First-principles data

| formula | symmetry | theory | remark | highest Γ-point phonon frequency [cm^-1] |
|---|---|---|---|---|
| Co2NbSn | #225 | r2SCAN meta-GGA | without LO-TO splitting | 205 |
| Sr6TaO8 | #225 | r2SCAN meta-GGA | without LO-TO splitting | 673 |